Computed values

Bi$_{8}$W$_{44}$Zr$_{8}$Cs in P4/mmm, No. 123 was studied in r2SCAN+rVV10, where its formation energy per atom equals -0.05 eV per atom.
Cu14B14PoSe13S14 in P1 was studied in r2SCANh, where its formation energy per atom equals -0.32 eV per atom.
Within HSE06, W$_{3}$TaKO$_{12}$ in R$\bar{3}$, No. 148 is found to have a formation energy per atom of -2.32 eV per atom.
Ra$_{2}$P$_{2}$S$_{6}$ in C2/m, No. 12 (ISPIN = 1) was studied in r2SCAN+rVV10, where its formation energy per atom equals -1.35 eV per atom.
ZnCdCu$_{4}$Ge$_{2}$O$_{8}$ in P2, No. 3 was studied in r2SCAN, where its formation energy per atom equals -1.22 eV per atom.
BaLuHO2 in P31 was studied in HSEsol, where its formation energy per atom equals -2.59 eV per atom.
Within r2SCAN, Ti$_{18}$S$_{19}$ in Cm, No. 8 is found to have a formation energy per atom of -1.62 eV per atom.
Within r2SCAN, WNb$_{11}$Ga$_{3}$MnO$_{36}$ in P1, No. 1 is found to have a formation energy per atom of -2.63 eV per atom.
Within r2SCAN, NbBaO$_{3}$ in P23, No. 195 is found to have a formation energy per atom of -2.92 eV per atom.
W$_{11}$HfLu$_{7}$SbO$_{48}$ in P1, No. 1 was studied in r2SCAN, where its formation energy per atom equals -2.77 eV per atom.
Within r2SCAN+rVV10, SnBaAs$_{2}$ in I4/mcm, No. 140 is found to have a formation energy per atom of -0.80 eV per atom.
Within HSE06, Bi8In3IrTa4O27S in P1 is found to have a formation energy per atom of -1.75 eV per atom.